Simulation summary

tetragonal calcium hydride fluoride (CaHF) (space group P4/nmm, tetragonal) (gap: HSE06) was studied in the Bethe-Salpeter equation (on r2SCAN's bands, from HSE06's gap), where its excitation energy of the lowest bright exciton (using the HSE06 band gap) equals 3.64 eV.